First-principles data

compound	space group	case	theory	remark	top zone-centre optical mode [cm^-1]
tetragonal YLu2Hg3	P4/mmm	-	SevenNet-l3i5 (machine-learned potential)	without LO-TO splitting	118
Bi2O2ClBr	-	sheet, -2% biaxial strain in its plane	DFT (LDA)	without LO-TO splitting	545
rhombohedral Sc6Zn7	R-3m	-	DFT-PBEsol	without LO-TO splitting	241
orthorhombic Ag9Cu	Pmmm	-	EAM (force field)	doubtful: it relaxed to a cell whose proportions differ from the given one's by over 8%; without LO-TO splitting	179
Nb4Ru2CoCu	Amm2	-	PET-OMat-S (machine-learned potential)	without LO-TO splitting	258
tetragonal PdNiSn4	P4/mmm	-	SOGGA	without LO-TO splitting	181
trigonal PdNi2InSb	P3m1	-	MACE-MPA-0 (machine-learned potential)	without LO-TO splitting	239
MgTi4N5	Immm	-	PET-MAD-S 1.6 (machine-learned potential)	without LO-TO splitting	596
Ir7Ag	Fmm2	-	PET-OMat-S (machine-learned potential)	without LO-TO splitting	222
Zr3Nb3Ir2	Pmm2	-	DFT-PBEsol	without LO-TO splitting	283
Sn3Se4	Pbam	-	MACE-MPA-0 (machine-learned potential)	doubtful: it relaxed to a cell whose proportions differ from the given one's by over 8%; without LO-TO splitting	183
monoclinic Ca2MnSbO6	C2/m	-	PET-OMat-S+D3(BJ) (machine-learned potential)	not the ground state; without LO-TO splitting	729
orthorhombic Co5CuAl6	Cmmm	-	EAM (force field)	without LO-TO splitting	333
FeCo4Pt	F-43m	-	MACE-MPA-0 (machine-learned potential)	without LO-TO splitting	365
trigonal MgBAsO5	P3121	-	MACE-MPA-0 (machine-learned potential)	without LO-TO splitting	1177
LaAu2Li2	I4/mmm	-	hybrid DFT (HSE06)	without LO-TO splitting	365
tetragonal Co2Ti3Al3	P4/mmm	-	PET-OMat-S (machine-learned potential)	without LO-TO splitting	341
hexagonal Mg2PdAl	P63/mmc	-	DFT-PBEsol	without LO-TO splitting	325
tetragonal Au2CuSb	P4/mmm	-	DFT-PBEsol	without LO-TO splitting	162
AuCuBi2O2Se2	P-4m2	-	MACE-MPA-0 (machine-learned potential)	without LO-TO splitting	384
MgNbCu4	F-43m	-	PET-OMAD-S (machine-learned potential)	without LO-TO splitting	336
cubic NaAu3GeTe4	P-43m	-	SevenNet-0 (machine-learned potential)	without LO-TO splitting	188
tetragonal MoMnIr2	P4/mmm	-	MACE-MPA-0 (machine-learned potential)	without LO-TO splitting	199
Sc2CoIn	P4/mmm	-	MACE-MPA-0 (machine-learned potential)	without LO-TO splitting	226